First-principles data

Within r²SCAN + spin-orbit coupling, Zn<sub>3</sub>TeO<sub>6</sub> (C2/c) is found to have a valence spin splitting of 0.00 meV, a valence spin splitting coefficient α of 0.00 eV Å, a conduction spin splitting of 0.00 meV and a conduction spin splitting coefficient α of 0.00 eV Å. SnInF<sub>5</sub> (Immm) was studied in r²SCAN + spin-orbit coupling, where its valence spin splitting equals 0.00 meV, its valence spin splitting coefficient α equals 0.00 eV Å, its conduction spin splitting equals 0.00 meV and its conduction spin splitting coefficient α equals 0.00 eV Å. Within r²SCAN + spin-orbit coupling, Rb3Sr2PaO6 (C2/m) is found to have a valence spin splitting of 0.00 meV, a valence spin splitting coefficient α of 0.00 eV Å, a conduction spin splitting of 0.00 meV and a conduction spin splitting coefficient α of 0.00 eV Å. Within r²SCAN + spin-orbit coupling, C<sub>10</sub>H<sub>14</sub>N<sub>2</sub>O<sub>4</sub>Se (P2<sub>1</sub>) is found to have a valence spin splitting of 0.00 meV and a conduction spin splitting of 0.00 meV. Within r²SCAN + spin-orbit coupling, C18H16O3 (P-1) is found to have a valence spin splitting of 0.00 meV, a valence spin splitting coefficient α of 0.00 eV Å, a conduction spin splitting of 0.00 meV and a conduction spin splitting coefficient α of 0.00 eV Å. C<sub>22</sub>H<sub>20</sub>N<sub>2</sub>O<sub>3</sub> (P1) was studied in r²SCAN + spin-orbit coupling, where its valence spin splitting equals 0.00 meV and its conduction spin splitting equals 0.00 meV. ilmenite-type MgGeO<sub>3</sub> (R-3) was studied in r²SCAN + spin-orbit coupling, where its valence spin splitting equals 0.00 meV, its valence spin splitting coefficient α equals 0.00 eV Å, its conduction spin splitting equals 0.00 meV and its conduction spin splitting coefficient α equals 0.00 eV Å. NaC<sub>2</sub>O<sub>3</sub>N<sub>2</sub>H<sub>3</sub> (P2<sub>1</sub>/m) was studied in r²SCAN + spin-orbit coupling, where its valence spin splitting equals 0.00 meV, its valence spin splitting coefficient α equals 0.00 eV Å, its conduction spin splitting equals 0.00 meV and its conduction spin splitting coefficient α equals 0.00 eV Å. Within r²SCAN + spin-orbit coupling, BiAgO<sub>2</sub> (P6<sub>3</sub>/mmc) is found to have a valence spin splitting of 0.00 meV, a valence spin splitting coefficient α of 0.00 eV Å, a conduction spin splitting of 0.00 meV and a conduction spin splitting coefficient α of 0.00 eV Å. Within r²SCAN + spin-orbit coupling, C<sub>18</sub>H<sub>9</sub>F<sub>4</sub>NO<sub>2</sub> (P-1) is found to have a valence spin splitting of 0.00 meV, a valence spin splitting coefficient α of 0.00 eV Å, a conduction spin splitting of 0.00 meV and a conduction spin splitting coefficient α of 0.00 eV Å. Within r²SCAN + spin-orbit coupling, PaCaLiF<sub>8</sub> (I-4) is found to have a valence spin splitting of 11 meV and a conduction spin splitting of 8 meV. Within r²SCAN + spin-orbit coupling, SnZnCa<sub>2</sub>F<sub>8</sub> (P2/m) is found to have a valence spin splitting of 0.00 meV, a valence spin splitting coefficient α of 0.00 eV Å, a conduction spin splitting of 0.00 meV and a conduction spin splitting coefficient α of 0.00 eV Å. NpScCdO<sub>6</sub> (P-31c) was studied in r²SCAN + spin-orbit coupling, where its valence spin splitting equals 0.00 meV, its valence spin splitting coefficient α equals 0.00 eV Å, its conduction spin splitting equals 0.00 meV and its conduction spin splitting coefficient α equals 0.00 eV Å. ZrTeSe<sub>4</sub> (P2/m) was studied in r²SCAN + spin-orbit coupling, where its valence spin splitting equals 0.00 meV, its valence spin splitting coefficient α equals 0.00 eV Å, its conduction spin splitting equals 0.00 meV and its conduction spin splitting coefficient α equals 0.00 eV Å. AuAg<sub>3</sub>F<sub>6</sub> (P2<sub>1</sub>/c) was studied in r²SCAN + spin-orbit coupling, where its valence spin splitting equals 0.00 meV, its valence spin splitting coefficient α equals 0.00 eV Å, its conduction spin splitting equals 0.00 meV and its conduction spin splitting coefficient α equals 0.00 eV Å. Within r²SCAN + spin-orbit coupling, MgNa<sub>4</sub>Ge<sub>2</sub>S<sub>6</sub> (C2) is found to have a valence spin splitting of 12 meV and a conduction spin splitting of 2 meV.